Computed values

Formula, Symmetry, System, Method, Remark, Result
β-bismuth tetratitanate, -, "+2% biaxial strain parallel to (001), zero out-of-plane strain", PET-OMat-S (machine-learned potential), -, lowest optical phonon at the zone centre (negative if imaginary) -69.91 cm⁻¹
Mg3Al, Fm-3m, -, DFT-r2SCAN, -, density of states within about 0.2 eV of the Fermi level 0.363 states/eV per atom; mean Fermi velocity 11.65 10⁵ m/s
CdZn3O4, P-4m2, -, DFT-PBEsol, without LO-TO splitting, highest zone-center phonon 521 cm⁻¹
Hg2STe, P3m1, -, Stillinger-Weber (force field), -, lowest optical phonon at the zone centre (negative if imaginary) 28.99 cm⁻¹